Simulation summary

With LDA, we obtain for a sheet of SnBiInTe4 a computed lowest direct bandgap of 0.601 eV. With rSCAN, we obtain for MgZnW2O8 [P2] a computed lowest direct bandgap of 3.206 eV. With PBE0@PBE, we obtain for B3PAs2 [Imm2] a computed lowest direct bandgap of 3.243 eV. Calculations on Ga3As2Sb [I-4m2] with AM05 (remark: doubtful: the gap is so narrow that the bands may be crossed or inverted) yield a computed lowest direct bandgap of 0.041 eV. Calculations on ScGaAl2O6 [R3] (uniaxially strained by +1.5% along [0001]) with PBEsol yield a computed lowest direct bandgap of 4.712 eV. Calculations on HgZnTe2 [R3m] with PBEsol0 yield a computed lowest direct bandgap of 1.442 eV. Calculations on LaScHf2O7 [C2] (uniaxially strained by +1.6% along [010]) with LDA yield a computed lowest direct bandgap of 4.305 eV. With HSE06@PBE, we obtain for Li2TaNbO6 [P4/m] a computed lowest direct bandgap of 4.243 eV.